Simulation summary

* monoclinic CaNi4Ga8 (C2/m), Al-for-Ni substitution (AlNi), substituted fraction x = 1/8: DFT (PBEsol) density of states within about 0.4 eV of the Fermi level 0.335 states/eV per atom